| compound | system | method | remark | effective coordination number of Ta | maximum atomic displacement of Ta relative to its ideal position [Å] | average bond length at the Pb sites [Å] | shortest bond distance involving lead [Å] | effective coordination number of Pb | maximum atomic displacement of Pb relative to its ideal position [Å] |
|---|---|---|---|---|---|---|---|---|---|
| rutile TiO<sub>2</sub> with 1 Ti replaced by Pb and 2 by Ta in a supercell of 16 formula units | most stable configuration found, fully relaxed cell, P1 symmetry | r2SCAN+rVV10 | not checked against measurements; the rutile cell can't hold a distortion that may lower it | 5.9 | 0.09 | 2.312 | 2.273 | 6 | 0.17 |